{"compound": "Ni2B contact on InGaP2 (001)", "method": "r2SCAN with HSE06 band edges", "remark": "this method failed its lab check", "n-type Schottky barrier height [eV]": 0.87, "p-type Schottky barrier height [eV]": 0.86}
{"compound": "polar orthorhombic hafnia-structured ZrO2 (100) covered by Rh (111)", "method": "r2SCAN+rVV10 with HSE06 band edges", "n-type Schottky barrier height [eV]": 1.95}